First-principles data

YScZn2Sn2 in P63/mmc by PBEsol+SOC -> bulk resistivity at room temperature 20 micro-ohm cm
holmium molybdenum carbide Ho$_2$Mo$_2$C$_3$ in C2/m, #12 by r²SCAN -> bulk resistivity at room temperature 64 micro-ohm cm